DFT results

Crystal & Space group & Method & G$_{VRH}$ [GPa] & Hill-averaged Young's modulus [GPa] & Poisson's ratio ν$_H$ in the Hill approximation & Isotropic aggregate V$_P$ [km s⁻¹] & Transverse sound velocity v$_t$ of the polycrystalline aggregate [km s⁻¹] & θ$_D$^el [K] \\
\hline
monoclinic CaZn$_2$PI$_3$ & Pm & PET-OMAD-S+D3(BJ) (machine-learned potential) & 9.87 & 26.09 & 0.322 & 2.807 & 1.438 & 156.2 \\